DFT results

1. orthorhombic ZrRhGa (Pnma, no. 62): vdW-DF-cx D(E) averaged from about 0.4 eV below to about 0.4 eV above E_F 0.621 states/eV per atom, energy per atom referenced to the P-62m structure 36.96 meV atom⁻¹